Simulation summary

[HSE06] SrFeB (P4/nmm, no. 129), (1 0 0) slab, d_slab = 5.5 Å (remark: doubtful): vacuum work function = 2.98 eV
[HSE06] MgLaIrSi2 (I-4m2, no. 119), (1 0 0) slab, d_slab = 6.2 Å: vacuum work function = 3.70 eV
[r2SCAN+SOC] RuIrPd (P3m1, no. 156), (11-20) slab, d_slab = 5.4 Å: vacuum work function = 4.85 eV
[r2SCAN] BaSrCa2Sb2O (I4mm), (100) surface, 7.2 Å film: vacuum work function = 3.17 eV
[PBEsol] NaCl-type dysprosium monoselenide, (0 0 1) slab, d_slab = 11.5 Å: vacuum work function = 2.59 eV
[HSE06] V3C (Pnma), (010) surface, 6.5 Å film: vacuum work function = 4.09 eV
[LDA] Nb2Ru (P-3m1), (10-10) surface, 7.8 Å film: vacuum work function = 4.25 eV
[r2SCAN] Ti2Al (P63/mmc, no. 194), (10-10) slab, d_slab = 3.9 Å: vacuum work function = 3.98 eV
[r2SCAN] Co2Pt (I4/mmm), (110) surface, 3.7 Å film: vacuum work function = 4.98 eV
[HSE06] ZrWSi (Pnma, no. 62), (1 0 0) slab, d_slab = 10.4 Å: vacuum work function = 3.06 eV
[PBEsol] Ta2NbAsP2, (010) slab, ~15 Å thick ({10-10} of the parent hexagonal lattice), outermost Ta replaced by Mo: vacuum work function = 4.48 eV
[r2SCAN] Ni2AuIn (I-4m2, no. 119), (1 0 0) slab, d_slab = 3.8 Å: vacuum work function = 4.37 eV
[HSE06] Fe2GeO5 (Cmcm, no. 63), (0 0 1) slab, d_slab = 4.7 Å (remark: doubtful: this k-mesh is coarse for a metal): vacuum work function = 6.47 eV
[r2SCAN] CoPt2Ni4 (R3m, no. 160), (11-20) slab, d_slab = 3.9 Å: vacuum work function = 4.66 eV
[PBEsol] Co5Pt6Ni (Immm, no. 71), (0 0 1) slab, d_slab = 5.6 Å: vacuum work function = 5.31 eV
[r2SCAN+SOC] MgRh2Zn2 (P4/mbm, no. 127), (1 0 0) slab, d_slab = 10.3 Å: vacuum work function = 4.29 eV
[HSE06] Ni6Zn2N (Fm-3m, no. 225), (1 1 1) slab, d_slab = 16.6 Å: vacuum work function = 5.23 eV
[PBEsol] Ru2Co3, (001) slab, approx. thickness: 13 Å, orientation: {110} (parent cubic basis): vacuum work function = 4.62 eV
[HSE06+D3(BJ)] Ta2Mo3S10 (Cm, no. 8), 2D sheet, number of layers: 2: vacuum work function = 6.14 eV
[WC] BaAgCrTe3 (P21/m, no. 11), (0 1 0) slab, d_slab = 8.5 Å: vacuum work function = 3.79 eV
[r2SCAN] URuB4 (Cmmm), (010) surface, 4.7 Å film: vacuum work function = 3.25 eV
[HSE06] Hf2Nb3TiC6 (C2/m, no. 12), (1 0 0) slab, d_slab = 14.3 Å: vacuum work function = 3.47 eV
[HISS] Zr6AlAs2 (P-62m), (10-10) surface, 12.7 Å film: vacuum work function = 3.29 eV
[TM] MgAg2Cu (I4/mmm, no. 139), (1 0 0) slab, d_slab = 6.0 Å: vacuum work function = 4.19 eV
[PBEsol] TiRh4Al5 (P4/mmm, no. 123), (1 1 0) slab, d_slab = 6.3 Å: vacuum work function = 4.68 eV
[PBEsol] LaNi2Al5 (Immm), (010) surface, 7.0 Å film: vacuum work function = 3.90 eV
[LDA] Zr2Ir (I4/mcm), (101) surface, 10.6 Å film: vacuum work function = 3.98 eV
[PBEsol] ScMn2Ga4 (I4/mmm, no. 139), (1 0 1) slab, d_slab = 7.9 Å: vacuum work function = 4.69 eV
[PBEsol] MgSn2 (C2/m, no. 12), (1 1 0) slab, d_slab = 6.1 Å: vacuum work function = 3.86 eV
[r2SCAN] Mn2Rh6B (Fm-3m, no. 225), (1 1 1) slab, d_slab = 17.9 Å: vacuum work function = 4.73 eV
[PBEsol] Cs2RhF4Cl2 (I4/mmm, no. 139), (1 0 0) slab, d_slab = 10.4 Å: vacuum work function = 6.19 eV
[HISS] HfIn2, (010) slab, approximately 14 Å thick, with Sn on the outermost In sites: vacuum work function = 3.86 eV